We ran PBE on PbZrO$_3$ (I4/m, tetragonal) and found that its calculated energy gap is 2.46 eV.
When Ga2S2Se (P-3m1) (at 2 GPa) is calculated with PBE+D3(BJ) (remark: doubtful), the average nearest-neighbor distance ⟨d$_{NN}$⟩ is 2.320 Å and the shortest center-to-vertex distance in the Ga coordination polyhedron is 2.302 Å.